rhombohedral Ga2TeS (space group R3m)
functional: DFT (r2SCAN)
average volume per atom: 22 Å^3/atom